formula; symmetry; theory; remark; result
rhombohedral ordered CdIn0.5Al1.5O4; R-3m, rhombohedral; DFT (PBEsol); -; "hole mass (harmonic mean over directions) 1.753 m_e; shear modulus (Hill average) 66.33 GPa; Young's modulus (Hill average) 175.8 GPa; elastic constant C11 252.9 GPa; elastic constant C12 104.6 GPa"
trigonal HfSn2S5Se; P3m1, trigonal; BEEF-vdW; doubtful: it relaxed to a cell whose proportions differ from the given one's by over 8%; hole mass (harmonic mean over directions) 0.335 m_e
tetragonal ordered CdGe0.5Si0.5As2; I-4, tetragonal; r2SCAN meta-GGA; -; hole mass (harmonic mean over directions) 0.106 m_e
tetragonal K2CdSiS4; I-42m, tetragonal; BEEF-vdW; -; "hole mass (harmonic mean over directions) 1.800 m_e; shear modulus (Hill average) 12.63 GPa; Young's modulus (Hill average) 32.35 GPa; elastic constant C11 43.51 GPa; elastic constant C12 11.11 GPa"